First-principles data

PtTe(0001) [R-3m]/Bi(0001) [R-3m] junction by r²SCAN+rVV10 => work of separation 0.436 J/m^2, shortest distance across the interface 3.37 Å, contact potential Vc 0.624 eV